Computed values

Within DFT (r2SCAN), Al at the coherent Ir(111)/Ru(0001) interface (most stable site, solute coverage 1 per 0.77 nm², surface-cell ratio 1:1, rotation angle 0°, Ru strain 0.5% and 0.5%) (remark: an idealized interface, with no sites tried inside the Ru) is found to have a distance from the Al solute to the nearest Ir atom of 2.70 Å, a q$_{Bader}$ of the Al solute of 2.30 e and an aluminum solute atomic volume from Voronoi analysis of 14.2 Å³.